With hybrid DFT (HSE06), we obtain for a molecule of O₂ occupying an interstice of a low-density amorphous InGaZnO₄ network (mass density 4.75 g/cm³) (mean over sites beside voids) (remark: a learned potential made the glass; not checked against measurements, and a related check on crystals missed) a trap depth E_c − E_t (0/2−) of 0.24 eV, a trap depth E_c − E_t (0/1−) of 0.49 eV and a trap depth E_c − E_t (1−/2−) of -0.01 eV.
Calculations on a single Al adatom on monolayer h-BN under 1.5% of biaxial tension with DFT-PBEsol (remark: the same calculation in r2SCAN+rVV10 missed its lab check on barriers) yield an E_d (hopping, easiest direction) of 0.068 eV.
With DD-RSH-CAM, we obtain for a Ba_Si center in orthorhombic Si₂CN₄ [Aea2] a zero-phonon energy for electron capture at a centre of charge -1 of 4.40 eV, a Franck–Condon shift for electron capture at charge -1 of 1.24 eV, an average phonon energy ⟨ħω⟩ for electron trapping at a defect of charge -1 of 100 meV, a classical ΔE_b for nonradiative electron capture at charge -1 of 2.02 eV, a PL peak position for radiative electron capture by the -1 charge state of 3.16 eV and a spectral width of the emission at T = 300 K (e⁻ capture, initial q = -1) of 0.85 eV.
With PBEsol (partly with r2SCAN force constants) + T-matrix and Boltzmann transport, we obtain for a Ni_Si center in 4H-SiC [P6₃mc] (4H polytype, hexagonal (h) Si site, charge -2, 2 unpaired electrons, no free-carrier scattering, 1e20 defects/cm³) (remark: the same calculation in r2SCAN missed its lab check on dopants that give free carriers; the defect's scattering is probably a little low; leaves out scattering by the defect's spin or reorientation; from a small supercell, whose images affect the defect strongly; the force constants are rough; sensitive to a small gap between the defect's levels) a ⟨τ_ph-def⁻¹⟩ at 2 THz (IFC perturbation only) of 670 ns⁻¹, a ⟨τ_ph-def⁻¹⟩ at 3 THz (IFC perturbation only) of 200 ns⁻¹, a ⟨τ_ph-def⁻¹⟩ at 4 THz (IFC perturbation only) of 120 ns⁻¹, a ⟨τ_ph-def⁻¹⟩ at 6 THz (IFC perturbation only) of 180 ns⁻¹, a ⟨τ_ph-def⁻¹⟩ at 8 THz (IFC perturbation only) of 150 ns⁻¹ and a ⟨τ_ph-def⁻¹⟩ at 12 THz (IFC perturbation only) of 100 ns⁻¹.
With DFT (r2SCAN), we obtain for Pd on Zr's site in Pb2ZrTiO6 [R3m] (remark: this charge state isn't settled) a minimum Pd–O interatomic distance in charge state -4 of 1.99 Å and a Pd dopant offset from the lattice site at q = -4 of 1.17 Å.
Calculations on an ordered monolayer of the amine C18H39N (R-NH2 → RNH2*, R = octadecyl) on bare Ta(110) (3.72 molecules per nm², 2 per cell) with r2SCAN+rVV10 on rev-vdW-DF2 geometries (remark: not checked against measurements) yield a monolayer formation energy per molecule from the uncoated substrate and the vapor (negative values favorable) of -2.65 eV and a substrate workfunction (WF) before SAM deposition of 5.01 eV.
With TASK on r2SCAN geometries, we obtain for Zn₂SnO₄ (P₄₁₂₂), with 12.5% of Zn replaced by Sb (3.1 × 10^21 cm^-3) (periodic array of neutral dopants, site beside 4 O, at the undoped r2SCAN lattice, site symmetry 2, no spin-orbit coupling) (remark: the same calculation in HSE06 missed its lab check) an electron optical mass parallel to c for the rigid-band host at equal carrier concentration of 0.599 m_0 and an in-plane (⊥ c) electron optical mass for the rigid-band host at equal carrier concentration of 0.630 m_0.
With harmonic transition-state theory on optB88-vdW//rev-vdW-DF2, we obtain for splitting of Rh(CH₂CHCH₂)₃* into Rh(CH₂CHCH₂)₂* and CH₂CHCH₂* on the (111) face of rhodium with preadsorbed iodine at 3.8 × 10¹⁴ cm⁻² (1.57 nm² cell) (remark: the same calculation in rev-vdW-DF2 missed its lab check on clean surfaces' barriers; any barrier to entering the layer is left out; only an estimate, as no saddle converged) a log10(reaction probability per collision from the gas) at 300 °C, site blocking by the layer ignored of 0.0.
With harmonic transition-state theory on r2SCAN+rVV10//rev-vdW-DF2, we obtain for the reaction Al(N(CH3)2)2(Cp)* → Al(N(CH3)2)2* + (Cp)* on Al/Cu-terminated η2-CuAl(001) (axes b < c < a) (remark: the same calculation in rev-vdW-DF2 missed its lab check on barriers; an adsorbate's ring lies on the surface, and has nearly left its metal; the barrier may be too low, as DFT didn't follow the whole path) a log10 of the forward rate constant in s⁻¹ at 200 °C of 6.0, a log10 of the forward rate constant in s⁻¹ at 300 °C of 7.6 and a log10 of the forward rate constant in s⁻¹ at 400 °C of 8.6.
With rev-vdW-DF2, we obtain for SiH₄* → SiH₃* + H* on F-precovered, Si-terminated tetragonal MoSi₂(112) (16.9 F/nm²) (1.24 nm² cell) (remark: this method missed its lab check on clean surfaces' barriers; the surface itself rearranges; the layer has a lower arrangement that the search missed; the layer rearranges into a higher form than its reference, and a lower one may exist; may include a further rebuilding of the surface) an activation energy from the adsorbed reactant of 1.69 eV.
With DFT (r2SCAN), we obtain for an In atom (bonded to 4 O and 1 H; to 5 O without the defect; 1.99 Å from the defect) at an O vacancy with one H 2.5 Å away (charge -1; as H on metal; the missing O was bonded to 4 In; the metals nearest to the vacant site are In at 1.9 Å, In at 2.0 Å, In at 2.0 Å, In at 2.4 Å and In at 3.7 Å) in amorphous In-Ga-Zn-O (In:Ga:Zn = 4:1:1) (remark: not checked against measurements; a learned potential made the glass; the structure isn't a minimum in HSE06; it may ionize in a larger cell; metals trap two of the electrons, and in HSE06 such forms are almost never as stable as charge +1; includes a lasting rearrangement of the glass; without the cell's charged background, about 0.2 eV higher per unit of positive charge; with the core hole its sign may differ) a ΔE_B(In 1s, initial state) with respect to the pristine-film In average of 0.54 eV and an initial-state contribution to the In 1s binding energy shift, referenced to the same atom with no defect present of 0.47 eV.
Calculations on an O_S-P_S pair in molybdenite (MoS₂) [P6₃/mmc] (2H polytype, at the measured lattice, charge -1, C3v symmetry, local vibrational mode: the 3rd highest of 3, mostly of atoms other than the defect's O and P, in a phonon gap) with DFT (r2SCAN) (remark: its lab check passed, but had no case like this) yield a harmonic frequency ω of 248 1/cm.
With ωB97X-D3(BJ), we obtain for the Zr(CH₃)₃F···Al(CH₃)₂F product complex formed by gas-phase ligand exchange between Zr(CH₃)₂F₂ and Al(CH₃)₃ (singlet) a distance between the Al and F atoms that become bonded in the reaction of 1.81 Å and an Al-F MBO (bond formed on reaction) of 0.59.
With ωB97X-D3(BJ), we obtain for the product complex of the gas-phase ligand exchange Cu(dmap)2 + SiH(CH3)3 → CuH(dmap) + Si(CH3)3(OCH(CH2N(CH3)2)(CH3)) (doublet; dmap: 1-dimethylamino-2-propoxide) a Cu–N separation for the bond that undergoes scission in the reaction of 2.15 Å, a Mayer bond index of the Cu-N bond that the reaction cleaves of 0.32, a Si–H separation for the bond that undergoes scission in the reaction of 3.57 Å, a Mayer bond index of the Si-H bond that the reaction cleaves of 0.00, a distance between the Cu and H atoms that become bonded in the reaction of 1.56 Å and a Cu-H MBO (bond formed on reaction) of 0.99.
With HSE06+D3(BJ), we obtain for an interstitial O atom close to the interface of amorphous HfO₂ with single-layer WS₂ (3.7 Å into the amorphous HfO2 from interface 2, bonded to 2 Hf at charge 0, bonded to 4 Hf at charge -2) (remark: one site in one model; its depth differs with its charge) a total spin moment in charge state -1 of 1 μ_B, a distance from the O atom to its nearest bonded neighbor, Hf, in the -1 charge state of 2.094 Å, an intrinsic atomic orbital charge, O atom, q = -1 of -0.73 e and a highest Hirshfeld atomic spin density, on O, q = -1 of 0.66 μ_B.
With hybrid DFT (HSE06), we obtain for an Al vacancy near the SiO₂/polar-Al₀.₂₅Ga₀.₇₅N interfaces (5.9 Å into the Al0.25Ga0.75N from interface 1, the metal face, (0001), of Al0.25Ga0.75N against SiO2, at a site bonded to 4 N) (remark: one site in one model; not converged with the cell's size; an unsure charge correction; this method missed its lab check) a vertical CTL from q = -2 to q = -3 with respect to the Al₀.₂₅Ga₀.₇₅N VBM of 2.92 eV, a reorganisation energy released in charge state -3 after vertical charge transition from -2 of 0.77 eV, a vertical CTL from q = -3 to q = -2 with respect to the Al₀.₂₅Ga₀.₇₅N VBM of 1.55 eV, a reorganisation energy released in charge state -2 after vertical charge transition from -3 of 0.59 eV and a configuration-coordinate difference ΔQ between the -2 and -3 charge states of 2.1 amu^½ Å.
Calculations on Ti migration by the vacancy mechanism in HfC [Fm-3m] (on Hf's site, paired with a vacancy of Hf) with DFT (r2SCAN) (remark: not checked against measurements) yield a solute–vacancy binding enthalpy at 0 K (positive when the pair is bound) of 0.61 eV.
With DFT (r2SCAN), we obtain for an O atom (bonded to 3 In and 1 Ga; 2.56 Å from the defect) at an O vacancy (charge +2; the missing O was bonded to 1 In and 2 Ga; nearest metals Ga at 1.8 Å, In at 2.1 Å, Ga at 2.6 Å, Ga at 3.2 Å and In at 3.3 Å) in a-In-Ga-O (cation ratio In:Ga = 1:2) (remark: such values missed their lab check; a learned potential made the glass; includes a lasting rearrangement of the glass) a ¹⁷O QCC (C_Q) of -3.75 MHz and a η_Q of 0.68.
Calculations on the reactant complex of the gas-phase reaction Si(CH3)3(NHSi(CH3)3) + Si(NH2)(OSiH3)3 → Si(CH3)3(NH2) + Si(CH3)3(NHSi(OSiH3)3) (singlet; second reactant: a molecular model of an amino group on oxide; surface modeled: silicon oxynitride) with ωB97X-D3(BJ) yield an entropy difference ΔS vs. free reactants (298 K, 1 bar) of -208.1 J/(mol K) and a Hirshfeld charge of the first reactant fragment of 0.03 e.
Calculations on a Mnᵢ center in cubic W [Pm3̄n] with DFT (r2SCAN) (remark: not checked against measurements) yield an E_sol(Mn) vs. bulk Mn of 5.34 eV.
With RPBE//r2SCAN+rVV10, we obtain for the reaction O-Zr(C5H5)(NMe2)2* + O3 → O-Zr(C5H5)(NMe2)(NMeCH2-OOOH)* (oxidant's insertion; following O-H* + ZrCp(NMe2)3 → O-Zr(C5H5)(NMe2)2* + HNMe2; the grafted Zr is bonded to two O of the surface) on hydroxylated monoclinic ZrO₂(1̄11) with 4.5×10¹⁴ cm⁻² bridging OH groups (1.33 nm² cell) (remark: not checked against measurements; a barrierless path may exist; a lower path may exist; a spin crossing wasn't calculated; an electron probably moves on adsorption; one determinant describes ozone poorly; other bonds change too; the surface has already gained unpaired spins) a transition-state energy relative to the adsorbed state of 0.71 eV.
With r2SCAN ΔSCF on HSE06 geometries, we obtain for an O atom (bonded to 1 Ga at 1.80 Å and 2 Zn at 1.91 to 2.00 Å; 0.8 Å from the defect's centre; 2.6 Å into the amorphous InGaZn4O7 from the interface) at an O vacancy (charge +2; 2.0 Å into the amorphous InGaZn4O7 from the interface) in a stack of amorphous HfO2 on amorphous InGaZn4O7 (remark: atoms' shifts narrowly missed their lab check; one small model of the interface; includes a wider rearrangement of the stack; atoms move off their sites) a change in the same atom's O 1s binding energy on introducing the defect of 0.31 eV.
With ωB97X-D3(BJ), we obtain for gaseous TeH(hmds)⁻ (doublet, anion of: (bis(trimethylsilyl)amido)hydridotellurium) a distance from the tellurium centre to a ligand hydrogen atom of 1.651 Å, a R_Te–N of 2.655 Å and a θ(H–Te–N) of 80 °.
With LDA on r2SCAN+rVV10 geometries, we obtain for a shorted capacitor of tetragonal (P4mm) KNbO3 (001) between TiN(001) electrodes (16 cation planes thick, ending in NbO2 below and KO above, rock-salt TiN strained to fit the film, started as one domain, polarized away from the top interface) (remark: the same calculation in HSE06 missed its lab check; the electrode is strained by up to 6.0%; sensitive to the k-mesh; carriers spilled into the film in r2SCAN+rVV10, so barriers and fields reflect a pinned band edge, not the interface) a Φ_n (P pointing away from the interface) of -0.44 eV, an electron SBH at the interface on the head side of the polarization vector of -0.34 eV, a p-type SBH (polarization away from the interface) of 1.96 eV and a Φ_p (P pointing toward the interface) of 1.87 eV.